DFT results

[GGA-PBE] HfMoC2 (P-3m1), Na substituting for Hf, 1 in 9: substitution energy = 3.50 eV
[DFT-LDA] Ta2Si (I4/mcm), (101) surface plane, 7.9 Å thick: density of states within about 0.2 eV of the Fermi level = 0.835 states/eV per atom
[MACE-MPA-0 (machine-learned potential)] Co2NiAl3 (P-3m1), neutral cobalt antisite on the aluminum site (next to 6 Co and 2 Ni), relative to the pure elements, supercell of 36 atoms: formation energy = 1.59 eV
[r²SCAN] GaBN2 (P3m1), (11-20) surface plane, 4.3 Å thick: ionization energy = 5.38 eV
[PET-OMAD-S+D3(BJ) (machine-learned potential)] AlB3Sb3As (R3m): formation energy = 0.37 eV per atom
[HSE] GeSe, aluminum-for-germanium substitution in a sheet, 25% Al doping (remark: doubtful): net spin moment of the cell = 0.111 μB, largest spin moment on one atom = 0.027 μB
[r²SCAN] LaIrSi3 (I4mm), neutral iridium vacancy, supercell size: 25 atoms: density of states within about 0.4 eV of the Fermi level = 0.320 states/eV per atom
[GGA-PBEsol] HfZr2SiO8 (I-4), neutral silicon antisite on the zirconium site (8-fold site), supercell size: 24 atoms: mean outward shift of the defect site's first shell of neighbours = -0.070 Å, largest shift of a host atom = 0.872 Å
[PW91] Hf4PtCd, slab cut parallel to the (100) plane, ~12 Å thick ({001} of the parent tetragonal lattice): density of states within about 0.2 eV of the Fermi level = 1.258 states/eV per atom
[r²SCAN+rVV10] CdI2-type SnSe2, two-dimensional (2D) nanosheet, 4L: calculated band gap = 0.98 eV; vs measured: bulk SnSe2 (P-3m1): band gap = 1.02 eV
[GGA-PBEsol] NaCl-type InAs, (001) surface plane, 16.9 Å thick: work function = 4.58 eV; vs measured: InAs (F-43m): work function = 5.07 eV
[SevenNet-0+D3(BJ) (machine-learned potential)] HfSnO4 (Cmmm), (100) surface, 6.8 Å film: surface energy = 1.06 J/m²
[GGA-PBE] ZrTiGe2Si2 (F222): density of states within about 0.2 eV of the Fermi level = 0.359 states/eV per atom
[GGA-PBE] TiGeSi (C2/c), (001) surface plane, 8.7 Å thick: surface energy = 1.67 J/m²
[GGA-PBE] Ta2O5 (Cmmm), (010) surface plane, 6.6 Å thick: ionization energy = 5.62 eV
[GGA-PBE] β-LiAl (Fd-3m), (110) surface plane, 9.0 Å thick: density of states within about 0.2 eV of the Fermi level = 0.310 states/eV per atom
[optB88-vdW] δ-TiH2 (Fm-3m), (111) surface plane, 7.7 Å thick: surface energy = 1.50 J/m²
[GGA-PBE] ZnSiN2 (R3m), (11-20) surface plane, 6.1 Å thick: ionization energy = 5.63 eV
[GGA-PBE] AuNiPdSn (P3m1), (11-20) surface, 8.0 Å film (remark: doubtful: it includes the strain energy of another functional's geometry): surface energy = 0.92 J/m²
[GGA-PBE] orthorhombic KO4Cl, (001) surface plane, 10.9 Å thick (remark: doubtful: it includes the strain energy of another functional's geometry): surface energy = 0.14 J/m²
[GGA-PBEsol] GeSiO4 (C2), (001) surface plane, 6.3 Å thick: calculated smallest direct gap = 3.020 eV
[GGA-PBEsol] YRh2Si2 (I4/mmm), (100) surface plane, 6.0 Å thick: density of states within about 0.2 eV of the Fermi level = 0.579 states/eV per atom
[GGA-PBE] RuO2 (Pa-3), neutral ruthenium vacancy, 24-atom cell, O-rich growth conditions (remark: doubtful: it includes the strain energy of another functional's geometry): formation energy = 0.88 eV
[GGA-PBEsol] pyrite-type PdSe2, gold-for-palladium substitution, 1 in every 8 substituted: density of states within about 0.4 eV of the Fermi level = 0.561 states/eV per atom